Formula	Space group	System	Functional	Remark	Result	measured
cubic YSn3	-	-2.4% [111] uniaxial strain	optB88-vdW	-	lowest optical phonon at the zone centre (negative if imaginary) 66.67 cm⁻¹	-
PbSO3	P21/m	-	GGA-PBEsol	-	lowest optical phonon at the zone centre (negative if imaginary) 50.59 cm⁻¹	-
ZrW3S8	Pmm2	-	GFN1-xTB (tight binding)	doubtful: it relaxed to a cell whose proportions differ from the given one's by over 8%	lowest optical phonon at the zone centre (negative if imaginary) 22.72 cm⁻¹	-
Sn2SSe3	P-6m2	-	PBE+D3(BJ)	-	lowest optical phonon at the zone centre (negative if imaginary) -44.38 cm⁻¹	-
wurtzite CdS	P63mc	-	WC	-	lowest optical phonon at the zone centre (negative if imaginary) 41.34 cm⁻¹	-
Al2O3	R-3	+2% [0001] uniaxial strain	PBE+D3(BJ)	-	lowest optical phonon at the zone centre (negative if imaginary) 265.7 cm⁻¹; mean electronic relative permittivity 3.146; long-wavelength refractive index (mean over directions) 1.774; birefringence (extraordinary less ordinary index) -0.034	unstrained Al2O3 (R-3c): electronic permittivity = 3.1 (single crystal, 300 K); unstrained Al2O3 (corundum, R-3c): size of the birefringence = 0.008 (single crystal, visible); unstrained Al2O3 (phase not stated): refractive index = 1.76 (at 500 nm, bulk)
Y2ScInN4	I4/mmm	-	GGA-PBEsol	-	lowest optical phonon at the zone centre (negative if imaginary) 113.1 cm⁻¹	-
InGaN2	Pmc21	-0.75% [010] uniaxial strain	PET-MAD-S 1.6 (machine-learned potential)	-	lowest optical phonon at the zone centre (negative if imaginary) 93.32 cm⁻¹	-
Bi2RuFeO6	R3	-	SevenNet-l3i5 (machine-learned potential)	-	lowest optical phonon at the zone centre (negative if imaginary) 77.38 cm⁻¹	-
Ba4Cu2O3Se3	Cm	-	MACE-MPA-0 (machine-learned potential)	doubtful: it relaxed to a cell whose proportions differ from the given one's by over 8%	lowest optical phonon at the zone centre (negative if imaginary) 17.85 cm⁻¹	-
Sn2GeSi	P3m1	-	SevenNet-0 (machine-learned potential)	-	lowest optical phonon at the zone centre (negative if imaginary) 46.87 cm⁻¹	-
γ-TiAl	P4/mmm	-	GGA-PBE	-	lowest optical phonon at the zone centre (negative if imaginary) 262.1 cm⁻¹	-
Sb2S3	R-3m	-1.2% biaxial strain parallel to (0001)	PBE+D3(BJ)	-	lowest optical phonon at the zone centre (negative if imaginary) 57.48 cm⁻¹	-
Pb2ZrFeO6	Fm-3m	-	PET-OMat-S (machine-learned potential)	-	lowest optical phonon at the zone centre (negative if imaginary) -135.5 cm⁻¹	-
ZnSiO3 ilmenite	-	-	rigid-ion Morse (force field)	-	lowest optical phonon at the zone centre (negative if imaginary) 153.5 cm⁻¹	-
MgScGaSnN4	Pm	biaxially strained by +3.6% in the (100) plane, cell otherwise fixed	GGA-PBEsol	-	lowest optical phonon at the zone centre (negative if imaginary) 104.8 cm⁻¹	-
CdHgS2	P3m1	-	DFT-LDA	-	lowest optical phonon at the zone centre (negative if imaginary) 29.08 cm⁻¹	-
Cu2InAlO4	P-3m1	-	r²SCAN	-	lowest optical phonon at the zone centre (negative if imaginary) 52.36 cm⁻¹	-
Ca2TiGeAs4	I-4	-	PET-OMAD-S (machine-learned potential)	-	lowest optical phonon at the zone centre (negative if imaginary) 58.51 cm⁻¹	-
wurtzite InN	P63mc	-	GGA-PBEsol	-	lowest optical phonon at the zone centre (negative if imaginary) 83.56 cm⁻¹	-
Pb3Hf2TiO9	P4/mmm	-	MACE-MPA-0 (machine-learned potential)	-	lowest optical phonon at the zone centre (negative if imaginary) -210.6 cm⁻¹	-
In2GaAs3	I-4m2	-0.8% biaxial strain parallel to (001)	GGA-PBE	-	lowest optical phonon at the zone centre (negative if imaginary) 49.09 cm⁻¹	-
R8 Si	-	-	GGA-PBEsol	-	lowest optical phonon at the zone centre (negative if imaginary) 119.0 cm⁻¹	-
Zr4Hf3N7	C2/m	-	PET-MAD-S 1.6 (machine-learned potential)	-	lowest optical phonon at the zone centre (negative if imaginary) 95.06 cm⁻¹	-